Simulation summary

adsorbed Al(Me-amd)(C<sub>2</sub>H<sub>5</sub>)<sub>2</sub> on RhAl(110) with Al/Rh termination, Me-amd: N,N'-dimethylacetamidinate; r2SCAN+rVV10//rev-vdW-DF2 (remark: the same calculation in rev-vdW-DF2 missed its lab check); adsorbate binding energy (negative = attractive): -2.04 eV; formation energy (reference phases: Al(s), CH<sub>4</sub>(g), NH<sub>3</sub>(g), H<sub>2</sub>(g)): 4.97 eV
amorphous In-Ga-Zn oxide (In:Ga:Zn = 1:1:4), In atom (bonded to 5 O at 2.06 to 2.29 Å), defect-free, quenched sample 1; r2SCAN with semicore states (remark: such values missed their lab check, which had only other elements; a learned potential made the glass); ¹¹⁵In NMR quadrupolar coupling parameter C_Q: -231 MHz
amorphous InGaZnO_x (In/Ga/Zn molar ratio 2/1/1), O atom (bonded to 1 In, 2 Ga and 1 Zn; 3.06 Å from the defect) at an O vacancy holding one H (charge +1; as H on metal; the missing O was bonded to 2 Ga and 1 Zn; nearest metals Ga at 1.9 Å, Zn at 1.9 Å, Ga at 2.4 Å, Ga at 2.4 Å and Ga at 3.4 Å); DFT (r2SCAN) (remark: such values missed their lab check; a learned potential made the glass); ¹⁷O quadrupole coupling C_Q (eQV_zz/h): -1.55 MHz; asymmetry parameter η of the electric field gradient tensor: 0.27
clean Mo(110) surface, reaction [C4H4N]* + MoCl5 → Cl* + [C4H4N]MoCl4* at a full inhibitor layer of pyrrole (bound by pyrrole → C4H4N* + ½ H2; 4.6 per nm²), cell footprint 1.54 nm², gas pressure set to 10 Pa; transition-state theory on r2SCAN+rVV10 (remark: not checked against measurements; an unconfirmed saddle; each molecule is taken to wait as the bound ion; the adsorbed precursor is ionized, so this holds only at about one per cell; the product can fall back, so it assumes a further step that takes 1 s; with estimated vibrations); log10 of the net rate per site in s⁻¹ at 250 °C, ignoring competing reactions: -6.5; log10 of the net rate per site in s⁻¹ at 400 °C, ignoring competing reactions: -5.3; log10 of the net rate per site in s⁻¹ at 550 °C, ignoring competing reactions: -4.7
InGaZnO<sub>4</sub> (amorphous, quench rate = 270 K/ps), O atom (bonded to 2 In, 1 Ga and 1 Zn; 2.45 Å from the defect) at an O vacancy holding one H (charge -1; as H on metal; the missing O was bonded to 1 In and 2 Ga; nearest metals Ga at 1.7 Å, Ga at 1.8 Å, In at 2.5 Å, Ga at 3.4 Å and Zn at 3.4 Å); DFT (r2SCAN) (remark: not checked against measurements; a learned potential made the glass; metals trap two of the electrons, and in HSE06 such forms are almost never as stable as charge +1; includes a lasting rearrangement of the glass; without the cell's charged background, about 0.2 eV higher per unit of positive charge; with the core hole its sign may differ); O 1s binding energy shift in the initial-state approximation, relative to the O mean in the pristine film: 0.54 eV; initial-state contribution to the O 1s binding energy shift, referenced to the same atom with no defect present: 0.40 eV
tetragonal Ru<sub>2</sub>Al<sub>3</sub> (space group I4/mmm, no. 139), O at an interstitial site, minimum-energy position, for H<sub>2</sub>O decomposing to dissolved O and free H<sub>2</sub>; r2SCAN+rVV10 on rescaled r2SCAN geometries (remark: not checked against measurements); solution energy E<sub>sol</sub> excluding zero-point energy: 1.22 eV; energy of dissolution (r2SCAN ZPVE included): 1.01 eV
ionizing collision of an electron with a free SiOFBr molecule producing SiOBr + F⁺ + 2e; B2GP-PLYP-D3(BJ)//ωB97X-D3(BJ) (remark: not checked against measurements); thermodynamic energy threshold E<sub>thr</sub> at 0 K: 23.36 eV
baddeleyite (zirconium dioxide), As at the O position, ground-state configuration in each charge state; hybrid DFT (HSE06) (remark: not checked against measurements); algebraically smallest eigenvalue of P<sub>ij</sub>, the elastic dipole tensor, in the -1 charge state with E<sub>F</sub> at the valence-band edge (positive if the crystal expands): -3.0 eV; second-largest principal value of the elastic dipole tensor P<sub>ij</sub> at q = -1 with the Fermi level at the valence band edge (positive sign for expansion): 12.8 eV; largest principal value of the elastic dipole tensor in charge state -1 with the Fermi level at the VBM (positive for lattice expansion): 29.1 eV
cubic Cu (copper) (space group Fm-3m, no. 225), He at an interstitial site, other low-energy He position, CN = 6 (Cu), 1.79 Å to the nearest regular Cu lattice site; r2SCAN+rVV10 on rescaled r2SCAN geometries (remark: not checked against measurements); energy relative to the most stable r2SCAN site (He with 4 Cu neighbors) excluding zero-point energy: 0.04 eV
initially bare rutile TiO2(110), after adsorbing 3.5 HCl per nm², 1.15 nm² cell; r2SCAN+rVV10 (remark: a rebuilt layer, which a real surface needn't reach; from a provisional projection; sensitive to the slab's thickness); ICOHP(H-O), mean for added H bonded to 1 O: -8.96 eV; mean ICOBI per H–O bond, added H with 1 O neighbors: 0.72
amorphous InGaZnO_x (In/Ga/Zn molar ratio 1/3/2), O atom (bonded to 1 In, 1 Ga and 1 Zn; 3.56 Å from the defect) at interstitial H (charge +1; as a hydroxyl; nearest metals Zn at 2.5 Å, In at 2.7 Å, Zn at 2.8 Å, Ga at 3.0 Å and Zn at 3.0 Å); DFT (r2SCAN) (remark: such values missed their lab check; a learned potential made the glass); ¹⁷O quadrupole coupling C_Q (eQV_zz/h): 3.46 MHz; asymmetry parameter η of the electric field gradient tensor: 0.42
Ca-Hf co-doped h-BN-like GaN (8.33% Ca, 8.33% Hf of cation sites), constrained to be planar, zero pressure, one Ga<sub>40</sub>Ca<sub>4</sub>Hf<sub>4</sub>N<sub>48</sub> SQS; DFT (r2SCAN) (remark: not checked against measurements); energy above the wurtzite phase: 349.7 meV per formula unit